Calculations on single Y atom on freestanding 1H-phase MoSe2 monolayer with two Se vacancies on opposite faces at nearest sites with rev-vdW-DF2 on r2SCAN+rVV10 geometries (remark: the same calculation in r2SCAN+rVV10 missed its lab check) yield an adsorption energy at the most stable site, relative to the isolated atom (positive = bound) of 4.83 eV, a transition-state energy for penetration relative to the free atom of -2.06 eV, an energy of the lowest-energy site referenced to the adatom on the pristine sheet of -2.79 eV and an energy of the penetration transition state referenced to the adatom on the pristine sheet of -0.02 eV.